Simulation summary

monoclinic Li$_3$RuO$_4$ [P2/c], fluorine replacing oxygen (F$_{\mathrm{O}}$) (next to 5 Li and 1 Ru), 1 out of 16
functional: DFT-HSE06
computed largest E$_g$ near the Fermi energy: 1.974 eV
computed occupied-unoccupied gap: 1.974 eV
cell spin magnetic moment: 1 μB
highest spin magnetic moment among all atomic sites: 1.729 μB

half-Heusler ZrNiGe [F-43m], P substituting for Ge, 1 in 8
functional: DFT (LDA)
computed largest E$_g$ near the Fermi energy: 0.768 eV
computed occupied-unoccupied gap: 0.000 eV

InGa7P8 [R3m]
functional: SCAN0
computed largest E$_g$ near the Fermi energy: 2.840 eV
computed occupied-unoccupied gap: 2.840 eV

ferroelectric LiNbO$_3$ [R3c]
functional: DFT-HSE06
computed largest E$_g$ near the Fermi energy: 5.127 eV
computed occupied-unoccupied gap: 5.127 eV
measured: optical gap = 3.72 eV (single crystal, nominally pure, congruent composition (Li-deficient), optical transmission edge)

trigonal ScAl$_2$N$_3$ [P3m1], neutral scandium-on-aluminum antisite defect (Sc$_{\mathrm{Al}}$) (site 3 of 4), 48-atom host supercell
functional: DFT-HSE06
computed largest E$_g$ near the Fermi energy: 4.232 eV
computed occupied-unoccupied gap: 4.232 eV

tetragonal FrKAu$_4$P$_2$ [I$\bar{4}$m2]
functional: DFT-r2SCAN
computed largest E$_g$ near the Fermi energy: 1.288 eV
computed occupied-unoccupied gap: 1.288 eV

rhombohedral Al$_6$BP$_7$ [R3m]
functional: DFT-PBEsol
computed largest E$_g$ near the Fermi energy: 1.011 eV
computed occupied-unoccupied gap: 1.011 eV

Hf$_3$Zr$_2$Se$_{10}$, neutral selenium vacancy (V$_{\mathrm{Se}}$) (site 3 of 5) in a sheet, 30-atom host supercell
functional: HSEsol
remark: doubtful: differences from other cells or methods may come from unequal k-meshes, smearings or other settings
computed largest E$_g$ near the Fermi energy: 1.245 eV

orthorhombic Ca$_2$VO$_3$ [Immm], neutral vanadium-on-calcium antisite defect, 36-atom host supercell
functional: r²SCAN0
computed largest E$_g$ near the Fermi energy: 4.693 eV
computed occupied-unoccupied gap: 4.693 eV
cell spin magnetic moment: 3 μB
highest spin magnetic moment among all atomic sites: 2.455 μB

UPb2TeO8 [P21/c], neutral Te-on-Pb antisite, 24-atom cell
functional: B3PW91
remark: doubtful
computed largest E$_g$ near the Fermi energy: 1.909 eV

alpha-NbO$_2$, neutral oxygen vacancy (V$_{\mathrm{O}}$) (site 2 of 4), 48-atom host supercell
functional: HSE12s
computed largest E$_g$ near the Fermi energy: 0.911 eV
computed occupied-unoccupied gap: 0.911 eV
measured: undoped NbO2 (I41/a): band gap = 0.88 eV

LiH$_2$N, freestanding sheet
functional: DFT-PBEsol
computed largest E$_g$ near the Fermi energy: 2.904 eV
computed occupied-unoccupied gap: 2.904 eV